Simulation summary

La2FeRu2Ni (space group C2/m) was studied in r²SCAN, where its Fe-site bond length averaged over the 12 nearest neighbours equals 2.913 Å.